| compound | case | theory | remark | result |
|---|---|---|---|---|
| gas-phase reaction HfMe4 + NH3 → HfMe3(NH2) + CH4 | - | CCSD(T)//PBE0-D3(BJ) | not checked against measurements; the barrier from the reactants' complex may be much higher | activation enthalpy at 298 K (one step, from separated reactants) 30.9 kJ/mol |
| the gas-phase ligand exchange PtCl2(CO)2 + SiH2Cl2 → PtHCl(CO)2 + SiHCl3 | - | PBE0-D3(BJ)//ωB97X-D3(BJ) | not checked against measurements | activation enthalpy at 298 K (from separated reactants, singlet path) 93.5 kJ/mol |
| insertion channel of the gas-phase SiCl2 + TiF4 reaction leading to Ti(SiCl2F)F3 | - | r2SCAN-D4//ωB97X-D3(BJ) | the same calculation in ωB97M-V missed its lab check on activation energies; a lower saddle may exist | activation enthalpy at 298 K (from separated reactants, singlet path) -12.1 kJ/mol |
| the gas-phase reaction Sn(OiPr)2 → SnH(OiPr) + Me2CO | - | PBE0-D3(BJ) | not checked against measurements; the saddle lies below the separated products | activation enthalpy at 298 K (one step) 102.4 kJ/mol; activation entropy at 298 K and 1 bar (one step) -7 J/(mol K) |
| gas-phase reaction WCl5 + Si(OH)(CH3)(OSiH3)2 → W(OSi(CH3)(OSiH3)2)Cl4 + HCl | second reactant: a molecular model of a silanol beside a methyl; surface modeled: a low-k organosilicate | PBE0-D3(BJ)//ωB97X-D3(BJ) | not checked against measurements; strong spin-orbit coupling is left out | activation enthalpy at 298 K (from separated reactants, doublet path) -27.2 kJ/mol |
| gas-phase reaction Si(vinyl)F3 → SiHF3 + C2H2 | - | ωB97M(2)//PBE0-D3(BJ) | not checked against measurements | activation enthalpy at 298 K (one step) 383.3 kJ/mol |
| gas-phase reaction InCl2(OMe) → InHCl2 + HCHO | - | ωB97M(2)//PBE0-D3(BJ) | not checked against measurements | activation enthalpy at 298 K (one step) 139.4 kJ/mol |
| insertion channel of the gas-phase SiH2 + SiCl(CH3)3 reaction leading to CH3Si(CH3)2SiH2Cl | - | CCSD(T)//ωB97X-D3(BJ) | the same calculation in ωB97M-V missed its lab check on activation energies | activation enthalpy at 298 K (from separated reactants, singlet path) 0.3 kJ/mol |
| the gas-phase reaction BiCl3 + H2O → BiCl2(OH) + HCl | - | ωB97M(2)//PBE0-D3(BJ) | not checked against measurements; the saddle lies below the separated products; the barrier from the reactants' complex may be much higher | activation enthalpy at 298 K (one step, from separated reactants) 35.7 kJ/mol |
| metathesis reaction SiH2Cl2 + SiH3N(CH3)2 → SiHCl2N(CH3)2 + SiH4 in the gas phase | - | PBE0-D3(BJ)//ωB97X-D3(BJ) | not checked against measurements; part of the path wasn't followed, so the barrier may be higher | activation enthalpy at 298 K (from separated reactants, singlet path) 57.6 kJ/mol |
| the gas-phase reaction Ni(Me-amd)2 → Ni(CH3NC(CH3)NCH2) + HMe-amd | HMe-amd: N,N'-dimethylacetamidine, Me-amd: N,N'-dimethylacetamidinate | rev-vdW-DF2//PBE0-D3(BJ) | the same calculation in ωB97M-V missed its lab check on main-group barriers; the saddle lies below the separated products; a bond opens before this saddle, over an unknown barrier | activation enthalpy at 298 K (one step) 182.5 kJ/mol |
| gas-phase reaction MoCp2 + Si(NH2)4 → MoH(NHSi(NH2)3)Cp2 | second reactant: a molecular model of an amino group; surface modeled: silicon nitride | PBE0-D3(BJ)//ωB97X-D3(BJ) | not checked against measurements | activation enthalpy at 298 K (from separated reactants, singlet path) 50.0 kJ/mol |
| gas-phase reaction Te(OMe)2 + NH3 → Te(NH2)(OMe) + MeOH | - | r2SCAN-D4//PBE0-D3(BJ) | not checked against measurements; the barrier from the reactants' complex may be much higher | activation enthalpy at 298 K (one step, from separated reactants) 55.4 kJ/mol |
| formation of CuH(CH3)Cl from CuCl and CH4 by gas-phase oxidative addition | - | ωB97M-V//ωB97X-D3(BJ) | this method missed its lab check on activation energies | activation enthalpy at 298 K (from separated reactants, triplet path) 357.5 kJ/mol |
| gas-phase reaction AlH(N(CH3)2)2 → AlH2(N(CH3)2) + CH3NCH2 | - | CCSD(T)//PBE0-D3(BJ) | the same calculation in ωB97M-V missed its lab check on main-group barriers | activation enthalpy at 298 K (one step) 181.9 kJ/mol |
| the gas-phase abstraction Ru(C2H5)Cp(CO)2 + NH2 → Ru(C2H4)Cp(CO)2 + NH3 | - | ωB97M-V//ωB97X-D3(BJ) | this method missed its lab check on activation energies | activation enthalpy at 298 K (from separated reactants, doublet path) 23.8 kJ/mol |
| gas-phase reaction ZrBr4 + NH3 → ZrBr3(NH2) + HBr | - | ωB97M(2)//PBE0-D3(BJ) | not checked against measurements; the barrier from the reactants' complex may be much higher | activation enthalpy at 298 K (one step, from separated reactants) 82.5 kJ/mol |
| gas-phase reaction WCp2H2 + NH3 → WCpH2(NH2) + CpH | - | PBE0-D3(BJ) | not checked against measurements; the saddle lies below the separated products; the barrier from the reactants' complex may be much higher | activation enthalpy at 298 K (one step, from separated reactants) 172.9 kJ/mol; activation entropy at 298 K and 1 bar (one step, from separated reactants) -152 J/(mol K) |
| gas-phase reaction SiCl3N(C(CH3)(NCH(CH3)2))(CH(CH3)2) → CH3CH(CH3)NC(CH3)NC(CH3)CH3 + SiHCl3 | - | r2SCAN+rVV10//PBE0-D3(BJ) | the same calculation in ωB97M-V missed its lab check on main-group barriers | activation enthalpy at 298 K (one step) 197.9 kJ/mol |
| gas-phase reaction AlH(CH3)2 + SiH3N(CH3)2 → AlH(N(CH3)2)(CH3) + SiH3CH3 | - | PBE0-D3(BJ)//ωB97X-D3(BJ) | not checked against measurements | activation enthalpy at 298 K (from separated reactants, singlet path) -2.9 kJ/mol |
| ligand-exchange reaction SiH3N(CH3)2(g) + Zn(C2H5)2(g) → SiH2(CH2CH3)(N(CH3)2)(g) + ZnH(C2H5)(g) | - | PBE0-D3(BJ)//ωB97X-D3(BJ) | not checked against measurements | activation enthalpy at 298 K (from separated reactants, singlet path) 74.4 kJ/mol |
| gas-phase reaction Al(N(CH3)2)(C2H5)2 → AlH(N(CH3)2)(C2H5) + C2H4 | - | ωB97M-V//PBE0-D3(BJ) | this method missed its lab check on main-group barriers | activation enthalpy at 298 K (one step) 160.0 kJ/mol |
| gas-phase reaction Ca(OtBu)2 → Ca(OH)(OtBu) + Me2C=CH2 | - | ωB97M-V//PBE0-D3(BJ) | not checked against measurements | activation enthalpy at 298 K (one step) 261.6 kJ/mol; Gibbs energy of activation at 298 K and 1 bar (one step) 261 kJ/mol; Gibbs energy of activation at 500 K and 1 bar (one step) 261 kJ/mol; Gibbs energy of activation at 700 K and 1 bar (one step) 261 kJ/mol |
| gas-phase reaction HN(CH3)2 + Si(NH2)(OSiH3)3 → NH3 + Si(OSiH3)3(N(CH3)2) | second reactant: a molecular model of an amino group on oxide; surface modeled: silicon oxynitride | ωB97M-V//ωB97X-D3(BJ) | not checked against measurements; part of the path wasn't followed, so the barrier may be higher | activation enthalpy at 298 K (from separated reactants, singlet path) 87.3 kJ/mol |